Simulation summary

Zr2AlC MAX phase, Mg as a dilute alloying solute by LDA → enthalpy of solution of Mg substituting for Al at the solubility limit 0.43 eV, relaxation volume of Mg on the Al site 4.8 Å^3